Calculated properties

When Mg on Hf's site next to N on O's site in monoclinic HfO2 (P21/c) (charge +2, spin 1/2, on the O site with 3 Hf at a mean 2.08 Å, about C1 symmetry, nucleus: O with 1 N at 1.36 Å and 2 Hf at 2.15 to 2.26 Å, 1.36 Å from the atom with the most spin) is calculated with r²SCAN on HSE06 geometries (remark: in a test radical the isotropic part was over 25% off the all-electron value), the ¹⁷O isotropic hyperfine coupling constant is -19.2 MHz and the axial component of the ¹⁷O hyperfine tensor, (A∥ − A_iso)/2 is -24.0 MHz.